Simulation summary

the gas-phase bond fission of WFCl4 yielding WCl4 + F was studied in B2GP-PLYP-D3(BJ)//ωB97X-D3(BJ) (remark: not checked against measurements), where its 0 K bond dissociation energy equals 4.34 eV. Interstitial C next to interstitial C in diamond cubic Si (Fd-3m) (charge -1, spin 1/2, about Cs symmetry, nucleus: Si with 4 Si at 2.32 to 2.36 Å, 5.12 Å from the atom with the most spin, mean of 2 alike) was studied in HSE06 (remark: the isotropic part lacks core polarization), where its smallest-magnitude principal value of the ²⁹Si hyperfine tensor equals -14.9 MHz, its ²⁹Si A-tensor principal component of second-largest magnitude equals -15.3 MHz and its ²⁹Si principal hyperfine coupling constant of largest magnitude equals -20.6 MHz. A surface N atom (bonded to 4 Ta, and to Si of the adsorbate; 0.3 Å above the adsorbate-free surface's top heavy atom) beside intact adsorbed SiMe2(NMe2)2 on distorted cubic TaN(100) without adsorbates (adsorbed at a surface density of 0.65 × 10¹⁴ per cm²) was studied in r²SCAN ΔSCF on r²SCAN+rVV10 geometries (remark: its lab check passed, but had no case like this; the thin slab distorts; the surface is metastable, as it has a lower form; partly dissociated, with a bond stretched by over 18%; the slab is probably too thin, so it may be 0.4 eV off), where its N 1s core-level binding energy relative to E_F (calibrated against one experimental peak) equals 398.08 eV, its XPS chemical shift of N 1s from the substrate component equals -0.35 eV, its initial-state part of BE(N 1s) − BE(substrate N 1s) equals -0.68 eV and its N 1s XPS shift due to final-state effects, measured from the substrate's own peak equals 0.33 eV. a substrate-free ZrO2 film with a thickness of 3 cation layers, cut parallel to the (111) plane of the polar Pca21 crystal (c as polar axis, positive polar surface functionalized with OH⁻ and negative one with H⁺, areal density 1 per 46 Å² each) was studied in HSE06 on r²SCAN+rVV10 geometries (remark: not checked against measurements), where its surface formation energy (mean of both faces, relative to the crystal and free H2O at 0 K) equals 0.92 J m⁻², its E_form from bulk monoclinic P21/c and free molecular H2O at 0 K equals 499.1 meV per cation, its ΔE_bulk of the parent phase relative to the m-phase (P21/c) equals 62.7 meV per cation and its E(products) − E(reactants) per pair of charges put on the faces when the bare slab takes up H2O equals -1.568 eV. the formation of N(CH3)2* and SiF* from SiFN(CH3)2* on (10-11)-oriented hexagonal MoSi2 with a terminating Si layer was studied in r²SCAN+rVV10//rev-vdW-DF2 (remark: the same calculation in rev-vdW-DF2 missed its lab check; no saddle was found on the path), where its energy barrier of the proposed pathway from the adsorbed reactant equals 0.55 eV. The reaction Ru(EtCp)2 → C14H17Ru* + H* (by C-H scission; Ru(EtCp)2 = bis(ethylcyclopentadienyl)ruthenium) at a full inhibitor layer of butylphosphonic acid (bound by BuPO3H2 → PC4H10O3* + ½ H2; 5.4 per nm²), less one molecule per cell, on clean W(110) (A = 1.48 nm², P = 10 Pa) was studied in transition-state theory on r²SCAN+rVV10 (remark: not checked against measurements; an unconfirmed saddle; the reference layer relaxed to a lower form; with estimated vibrations), where its activation energy for reaction out of the adsorbed state from the Arrhenius equation at 250 °C equals 1.57 eV, its log10 of the attempt frequency for reaction from the adsorbed state in s⁻¹ at 250 °C equals 12.6, its lg(k/s⁻¹) for the reaction starting from the adsorbed state, 250 °C equals -2.5, its base-10 logarithm of the reverse rate coefficient in s⁻¹ at 250 °C equals 8.4 and its log10 of the reaction probability per impingement at T = 250 °C equals -16.3. Within PBE0-D3(BJ)/SMD//B3LYP-D4, the aqueous cleavage of the Si-H bond of Si(SiH3)3-H (a cluster model of silicon) by water (helped by F⁻) (3 further explicit waters, etchant at 1 mol/L, associative path) (remark: this method missed its lab check) is found to have a Δ‡G at 25 °C (greatest increase from the reactants or any preceding local minimum) of 132.9 kJ mol⁻¹ and a log₁₀(k_TST/s⁻¹) per bond (25 °C, [etchant] = 1 M) of -10.5. Within detailed balance with unit sticking on rev-vdW-DF2, MoI3 adsorbed on Si-terminated Mo3Si(110) (remark: this method missed its lab check on binding energies) is found to have a log10 of the rate constant for desorption in s⁻¹ at 200 °C of -37.1, a log10 of the rate constant for desorption in s⁻¹ at 300 °C of -27.4 and a log10 of the rate constant for desorption in s⁻¹ at 400 °C of -20.7. A Mg_Hf center in monoclinic hafnium dioxide (charge -1, spin 1/2, about C1 symmetry, nucleus: O with 3 Hf at 2.03 to 2.16 Å, 2.82 Å from the atom with the most spin) was studied in PBEsol on HSE06 geometries (remark: this charge is never the stable one), where its ¹⁷O isotropic hyperfine coupling constant equals -4.25 MHz, its electron–nuclear dipolar coupling constant T for ¹⁷O (A∥ = A_iso + 2T) equals -9.67 MHz, its ¹⁷O quadrupolar coupling constant C_Q equals -1.08 MHz and its net spin within the atom's Voronoi cell equals 0.061 electrons. MeNH2 adsorbed on α-cristobalite SiO2(101) with 2.4 OSiMe3 and 2.4 OH per nm² (molecular adsorbate, areal density 0.61 nm⁻²) was studied in RPBE-D3//r²SCAN+rVV10 (remark: not checked against measurements; distant slab atoms move, so it may depend on the cell's size; one of several forms of this termination), where its E_ad (negative values indicate attraction to the surface) equals -0.78 eV. Within r²SCAN+rVV10, the reaction Mg* + 2 Cl* + 2 PEt3(g) → Mg vacancy + MgCl2(PEt3)2(g) at a top Mg atom (originally bonded to 5 Cl) on MgCl2(10-14) (1.56 nm² cell) (remark: not checked against measurements) is found to have an overall reaction energy per atom removed of 1.00 eV. Cu(100) slab, initially bare, with Br surface coverage of 11.8 atoms per square nanometre (surface area of 1.01 nm² per cell) was studied in r²SCAN+rVV10 (remark: a rebuilt layer, which a real surface needn't reach), where its average Bader charge, before surface modification, on surface Cu atoms that receive 2 added Br equals -0.02 e, its mean Bader charge of surface Cu bonded to 2 added Br, after modification equals 0.24 e, its mean d(Cu–Cu) of intact back bonds, pre-modification, surface Cu receiving 2 added Br equals 2.498 Å and its post-modification average Cu–Cu back-bond distance (unbroken bonds) at surface Cu sites with 2 added Br equals 2.525 Å. Within RPBE//r²SCAN+rVV10, the etch step (*GeCl)(*Si)2SiCl + HCl(g) → (*Si)2SiCl2 + *GeHCl (HCl breaking the Si-Ge dimer bond) on chlorine-passivated Si0.5Ge0.5(100)-2×1 surface with a single Cl bonded to every dimer atom (Si site with initial bond lengths Si–Cl 2.05 Å, Si–Si 2.34 and 2.36 Å, Si–Ge 2.47 Å, cleavage of the 2.47 Å bond, 1.22 nm² surface cell) (remark: not checked against measurements; one random arrangement of the alloy) is found to have an adsorption energy ΔE_ads of the unreacted species (more negative = more strongly bound) of 0.04 eV and a relative energy of the product (separated reactants = 0) of 0.82 eV. Within r²SCAN, O_i migration in trinickel silicide (Ni3Si) (#221) (highest-energy TS for 3D migration, O coordination: 4 Ni + 2 Si) is found to have a lower local-mode energy ħω_⊥ of oxygen transverse to the path (frozen host) of 47 meV and an energy ħω of the higher of the two O modes transverse to the diffusion path (frozen lattice) of 47 meV. Within LAK on r²SCAN geometries, an In atom (bonded to 5 O; to 6 O without the defect; 3.16 Å from the defect) at interstitial H (charge +1; as a hydroxyl; nearest metals Ga at 2.4 Å, Zn at 2.5 Å, In at 2.9 Å, Zn at 2.9 Å and Zn at 3.0 Å) in InGaZnO4 (amorphous, low density, 5.24 g/cm³) (remark: such values missed their lab check, which had only other elements; a learned potential made the glass; includes a lasting rearrangement of the glass) is found to have a ¹¹⁵In C_Q of 147 MHz. The mean spectrum of 8 random O atoms in amorphous phase of In-Ga-Zn-O with 5:1:3 cation stoichiometry (non-defective cell, melt-quench realization 1, spectrum broadened by 1 eV, photon energies calibrated using the experimental ZnO peak) was studied in LAK with a full core hole on r²SCAN geometries (remark: such values missed their lab check; a learned potential made the glass), where its O K-edge absorption onset at a cross section of 0.25 Mb equals 531.62 eV, its O K-edge XAS centroid (528–548 eV) equals 538.21 eV and its X-ray energy at which the O K-edge absorption has its only peak equals 533.7 eV. Within PBEsol on r²SCAN+rVV10 geometries, perovskite SrTiO3 ((110) film at -0.5% biaxial strain, space group Cm, pseudocubic axes a ≤ b) (remark: not checked against measurements; its symmetry isn't settled) is found to have an average strontium Born charge along a of 2.55 e, a mean Sr BEC along b of 2.56 e, an average dynamical effective charge of strontium in the c direction of 2.53 e, an average titanium Born charge along a of 7.23 e, a mean Ti BEC along b of 7.23 e and an average dynamical effective charge of titanium in the c direction of 7.30 e. Within LDA on r²SCAN+rVV10 geometries, the 180° domain wall on (110) in tetragonal PbTiO3 (at +1% biaxial strain across the polar axis) (remark: not checked against measurements; may not be converged with the cell's length) is found to have a Peierls energy barrier for one-step translation of the whole domain wall of 55.9 mJ/m². the gas-phase dissociative ionization e⁻ + BBr3(thf) → BBr3⁺ + THF + 2 e⁻ (thf: tetrahydrofuran) was studied in r²SCAN-D4//ωB97X-D3(BJ) (remark: not checked against measurements), where its thermochemical threshold at 0 K equals 10.89 eV. An In atom (bonded to 6 O at 2.06 to 2.60 Å) in amorphous phase of In-Ga-Zn-O with 2:2:1 cation stoichiometry (quenched, defect-free, sample ID 7) was studied in LAK on r²SCAN geometries (remark: such values missed their lab check, which had only other elements; a learned potential made the glass), where its ¹¹⁵In C_Q equals 233 MHz. A Ni_i center in wurtzite gallium(III) nitride was studied in DD-RSH-CAM (remark: a lower state may be missing; this method missed its lab check on levels), where its ZPL position for hole capture by a center of charge +1 equals 2.47 eV, its E_rel (h⁺ capture at q = +1) equals 0.87 eV, its ⟨ħω⟩ (h⁺ capture, initial q = +1) equals 64 meV, its lower bound on the Huang–Rhys factor S for hole capture in charge state +1 equals 13.5, its classical activation barrier to radiationless hole capture at a centre of charge +1 equals 0.75 eV and its PL band maximum ħω_max for radiative capture of a VBM hole in charge state +1 equals 1.61 eV. F_i migration in scandium trialuminide (Al3Sc) (#221) (highest-energy TS for 3D migration, F coordination: 3 Al + 2 Sc) was studied in r²SCAN, where its net Bader charge of fluorine equals -1.08 e and its QTAIM atomic basin volume of F equals 10.4 Å3. Within ωB97M-V//ωB97X-D3(BJ), the gas-phase dissociation TeMe(vinyl)⁻ (in loosely held pieces) → TeMe + C2H3⁻ (remark: not checked against measurements; the ion is at best metastable) is found to have a ΔE_diss(0 K) of 1.69 eV. a single gas-phase pair of neutral Mg and Fe atoms (for the lowest-energy unrestricted determinant found) was studied in scalar-relativistic r²SCAN, where its total spin squared ⟨S²⟩ at an interatomic distance of 1 Å equals 2.01, its total spin squared ⟨S²⟩ at an interatomic distance of 1.1 Å equals 2.02, its total spin squared ⟨S²⟩ at an interatomic distance of 1.2 Å equals 2.04, its total spin squared ⟨S²⟩ at an interatomic distance of 1.3 Å equals 2.04, its total spin squared ⟨S²⟩ at an interatomic distance of 1.4 Å equals 2.06 and its total spin squared ⟨S²⟩ at an interatomic distance of 1.5 Å equals 6.07.